Calculated properties

## fluorinated m-HfO2(-111) slab with F coverage of 18.3 nm⁻², one impact of a neutral 50 eV Ar atom, incident at 75° from the normal, on a line that passes 1.62 Å from F 0.6 Å above the top and 1.93 Å from F 1.8 Å above the top, slab at 0 K
r2SCAN molecular dynamics results
remark: not checked against measurements; one trajectory, not a mean
number of the slab's bonds left broken: 0.00

## initially bare W(110), after adding 14.2 F per nm², one impact of a neutral 15 eV Ar atom, incident along the normal, aimed at a point 0.1 Å from the middle of the widest gap between the top atoms, on a line that passes 1.92 Å from F 1.6 Å above the top and 1.74 Å from F 1.2 Å above the top, slab at 0 K
r2SCAN molecular dynamics results
remark: not checked against measurements; one trajectory, not a mean
number of the slab's bonds left broken (between the atoms that remain, after relaxing): 1
number of new bonds in the slab (between the atoms that remain, after relaxing): 1